Calculated properties

Q: What does RPBE ΔSCF on r2SCAN+rVV10 geometries give for a surface Al atom (bonded to 8 Al, and to C of the adsorbate; 0.2 Å above the adsorbate-free surface's top heavy atom) beside intact adsorbed HCOOH on bare (111)-oriented aluminum surface (θ = 0.91 nm⁻²) (remark: its lab check passed, but had no case like this)?
A: The Al 2p3/2 core-level binding energy relative to EF (calibrated against one experimental peak) is 72.63 eV and the EB(Al 2p3/2) − EB(substrate Al 2p3/2) is -0.02 eV.